DFT results

Q: What does HSE give for KTe2F9 [P-1]?
A: The calculated band gap is 6.1 eV.

Q: What does HSE give for potassium fluoroselenite [#11]?
A: The calculated band gap is 4.9 eV.

Q: What does r²SCAN+U give for ZnFeSnO4 [P4122]?
A: The calculated band gap is 0.8 eV.

Task: estimate the HSE result for LuBi(BO3)2 [#148].
Answer: calculated band gap 5.2 eV

Task: estimate the HSE result for iron(III) phosphite [#176].
Answer: calculated band gap 4.2 eV

Q: What does r²SCAN give for PuIn [P4/mmm]?
A: The calculated band gap is 0.0 eV.

Q: What does r²SCAN+rVV10 give for Na2CrHf2Te6 [#12]?
A: The calculated band gap is 0.0 eV.

Task: estimate the HSE result for ordered SnTe0.8Se0.2 [#139].
Answer: calculated band gap 0.0 eV

Task: estimate the HSE result for ZrNbO4 [#65].
Answer: calculated band gap 1.3 eV

Q: What does HSE give for C18H16S2 [#2]?
A: The calculated band gap is 2.4 eV.

Q: What does r²SCAN give for LiMnOTe [#51]?
A: The calculated band gap is 0.0 eV.

Q: What does r²SCAN+rVV10 give for HgIrCl6 [#5]?
A: The calculated band gap is 0.0 eV.

Q: What does HSE give for ScAgSn [P-62m]?
A: The calculated band gap is 0.0 eV.

Task: estimate the HSE result for HgVSeS [#160].
Answer: calculated band gap 0.0 eV

Q: What does r²SCAN give for LaPdGa2Si [Imm2]?
A: The calculated band gap is 0.0 eV.

Q: What does HSE give for ZnSnSbAs [#160]?
A: The calculated band gap is 0.4 eV.

Task: estimate the HSE result for GaCm3Br3 [Pm-3m].
Answer: calculated band gap 0.0 eV

Q: What does HSE give for Si2BAs [#122]?
A: The calculated band gap is 0.6 eV.

Task: estimate the HSE result for KAuBr2 [R-3m].
Answer: calculated band gap 4.4 eV

Task: estimate the r²SCAN result for Gd2FeCo2 [#71].
Answer: calculated band gap 0.0 eV

Task: estimate the HSE result for C4H4N4O2 [#56].
Answer: calculated band gap 3.3 eV

Task: estimate the r²SCAN result for ordered Zr2Sn0.5Si0.5C [#187].
Answer: calculated band gap 0.0 eV

Task: estimate the HSE result for Li(NH3)2Br [#15].
Answer: calculated band gap 5.5 eV

Q: What does HSE give for Pt2GaSe3 [#164]?
A: The calculated band gap is 0.0 eV.

Task: estimate the r²SCAN result for ScTi2SnC [#123].
Answer: calculated band gap 0.0 eV

Task: estimate the HSE result for Ba3Si2 [#96].
Answer: calculated band gap 0.7 eV

Q: What does HSE give for NaLi3MnH6 [R-3m]?
A: The calculated band gap is 2.6 eV.

Task: estimate the r²SCAN result for Pa2Fe2Ge2C [#12].
Answer: calculated band gap 0.0 eV

Q: What does r²SCAN give for NaNpS2 [#141]?
A: The calculated band gap is 0.5 eV.

Task: estimate the HSE result for Rb2AgPuCl6 [#87].
Answer: calculated band gap 3.3 eV

Task: estimate the HSE result for Cd3(TeO3)2Cl2 [#12].
Answer: calculated band gap 4.0 eV

Task: estimate the r²SCAN result for Zr3Ag2In4 [#12].
Answer: calculated band gap 0.0 eV